DFT results

With B3LYP, we obtain for Mg<sub>3</sub>Cd<sub>2</sub>HgTe<sub>6</sub> (P3m1) a calculated smallest valence-to-conduction band gap at the same k-point of 1.724 eV. Calculations on SrCdSn2O6 (R3) with PBEsol yield an enthalpy of formation of -1.87 eV per atom. Calculations on WC (Cmcm) (on the lattice of WB) with PBEsol yield a ⟨d<sub>NN</sub>⟩ of 2.041 angstrom and a ⟨d<sub>NN</sub>⟩ (C site, 2-fold coordination) of 2.124 angstrom. With MACE-MPA-0 (machine-learned potential), we obtain for MnRhCoSi (F-43m) an aggregate compressional wave velocity V<sub>P</sub> of 6.034 km s⁻¹, a polycrystalline shear wave velocity of 2.903 km s⁻¹ and a Debye temperature from elastic constants of 419.9 K. With r²SCAN+D3(BJ)-ATM, we obtain for TaW<sub>2</sub>CN<sub>2</sub> (Cm) a calculated E<sub>gap</sub> of 0.00 eV. With LDA, we obtain for Rb<sub>2</sub>Ca<sub>2</sub>SbBi (P4mm) (+1.5% uniaxial strain along [100]) a volume of 38.9 Å^3/atom. Calculations on Fe4Al3 (I4/mmm) (+4.5% uniaxial strain along [001]) with r2SCAN yield a mean density of states in a window of roughly ±0.2 eV centred on E<sub>F</sub> of 0.468 states/eV per atom, a spin polarisation in the vicinity of the Fermi level of -23.05 %, a maximum local spin moment of 2.652 Bohr magnetons, a total energy per atom referenced to zero strain of 8.680 meV per atom and a σ (uniaxial, tension positive) of 4.724 GPa. With DD-r²SCANH, we obtain for ZrGeO<sub>4</sub> (I4<sub>1</sub>/amd) (-0.5% biaxial strain in the (001) plane) a calculated smallest valence-to-conduction band gap at the same k-point of 7.424 eV. With PET-OMat-S (machine-learned potential), we obtain for ordered InP<sub>0.8</sub>Sb<sub>0.2</sub> (I-4) an elastic constant C<sub>44</sub> of 37.20 GPa, a polycrystalline Poisson's ratio ν (Hill average) of 0.269, an empirical-model Hv of 4.270 GPa, an aggregate compressional wave velocity V<sub>P</sub> of 4.304 km s⁻¹, a polycrystalline shear wave velocity of 2.421 km s⁻¹ and a Debye temperature from elastic constants of 263.4 K. Calculations on MgAg<sub>2</sub>Te<sub>2</sub> (P-3m1) with LDA yield an elastic constant C<sub>13</sub> of 43.40 GPa, an elastic constant C<sub>33</sub> of 107.6 GPa, an elastic constant C<sub>44</sub> of 31.43 GPa, a polycrystalline Poisson's ratio ν (Hill average) of 0.333, an aggregate compressional wave velocity V<sub>P</sub> of 3.674 km s⁻¹ and a polycrystalline shear wave velocity of 1.838 km s⁻¹. With vdW-DF, we obtain for CaCd<sub>3</sub>O<sub>4</sub> (Pm-3m) a volume of 14.3 Å^3/atom. With PET-OMAD-S (machine-learned potential), we obtain for InNiBi (F-43m) a polycrystalline shear modulus in the Voigt-Reuss-Hill approximation of 30.56 GPa, an E<sub>VRH</sub> of 81.50 GPa, an elastic constant C<sub>11</sub> of 146.2 GPa, an elastic constant C<sub>12</sub> of 49.14 GPa, an elastic constant C<sub>44</sub> of 22.22 GPa and a polycrystalline Poisson's ratio ν (Hill average) of 0.333. Calculations on CaHgBr2 (R-3m) with GLLB-SC yield an effective mass of electrons of 0.53 m_0. With HLE17, we obtain for Ta<sub>3</sub>Cr<sub>2</sub> (I4/mmm) a mean density of states in a window of roughly ±0.2 eV centred on E<sub>F</sub> of 1.098 states/eV per atom. Calculations on Ni<sub>2</sub>B (C2/m) with PBEsol+DMFT yield a max. long-lived d moment (PM state) of 0.062 Bohr magnetons, an instantaneous d-shell moment (maximum over sites) of 1.044 Bohr magnetons and a quasiparticle mass enhancement of 1.310. Calculations on ordered Zr<sub>0.5</sub>Ti<sub>0.5</sub>N (Pmma) with PBEsol yield an enthalpy of formation of -1.78 eV per atom. Calculations on Al<sub>5</sub>AgS<sub>8</sub> (F-43m) with LDA yield an enthalpy of formation of -1.16 eV per atom. Calculations on InAlP2 (I-42d) (+1.5% biaxial strain in the (001) plane) with HISS+SOC (remark: without LO-TO splitting) yield a highest optical phonon frequency at Γ of 443 cm-1. Calculations on FeB-type HfSi (Pnma) (at 7.5 GPa) with r²SCAN-L yield a calculated E<sub>gap</sub> of 0.00 eV. With PET-MAD-S 1.6 (machine-learned potential), we obtain for ordered Y<sub>3</sub>HgAl<sub>0.5</sub>In<sub>1.5</sub> (I4mm) an incompressibility of 59 GPa. With r²SCAN+rVV10, we obtain for Ga<sub>2</sub>GeSb<sub>2</sub>Te<sub>7</sub> (P-3m1) a lowest zone-center optical phonon frequency (negative if imaginary) of -64.74 cm-1. With PBEsol, we obtain for AuCuInGaTe<sub>3</sub>Se (P1) a polycrystalline shear wave velocity of 1.749 km s⁻¹ and a Debye temperature from elastic constants of 192.3 K. With PBEsol, we obtain for Zr<sub>3</sub>GeO<sub>8</sub> (I-42m) (+1.5% shear strain between [001] and [110]) a total energy per atom referenced to zero strain of 0.236 meV per atom and a tangential stress of 0.467 GPa. With HSE06, we obtain for Co<sub>2</sub>Zn<sub>2</sub>Ge (P-3m1) (-2.4% uniaxial strain along [11-20]) a calculated E<sub>gap</sub> of 0.00 eV. Calculations on cubic Laves phase LaIr<sub>2</sub> with r2SCAN (remark: without LO-TO splitting) yield a highest optical phonon frequency at Γ of 192 cm-1. With r2SCAN, we obtain for cubic BaNbO<sub>3</sub> (at 10 GPa) (remark: without LO-TO splitting) a highest optical phonon frequency at Γ of 594 cm-1. Calculations on WCo3Al2 (P4/mmm) (-0.75% biaxial strain in the (001) plane) with EAM (force field) (remark: doubtful: it relaxed to a cell whose proportions differ from the given one's by over 8%) yield a lowest zone-center optical phonon frequency (negative if imaginary) of 84.34 cm-1. Calculations on Hf<sub>2</sub>AlN<sub>3</sub> (Immm) with BEEF-vdW yield an enthalpy of formation of -1.35 eV per atom. Calculations on ZrTi3S7Se (P3m1) with rVV10 yield a calculated E<sub>gap</sub> of 0.00 eV. With MGGAC, we obtain for As<sub>2</sub>S<sub>2</sub>Te (R3m) a calculated smallest valence-to-conduction band gap at the same k-point of 1.229 eV. Calculations on Mg3Au2Cu (Cmmm) with r²SCAN+rVV10 yield a mean density of states in a window of roughly ±0.2 eV centred on E<sub>F</sub> of 0.270 states/eV per atom. Calculations on HfMoS<sub>3</sub>Te (P3m1) (on the lattice of TiMoS3Te) with LDA yield a mean density of states in a window of roughly ±0.2 eV centred on E<sub>F</sub> of 0.303 states/eV per atom.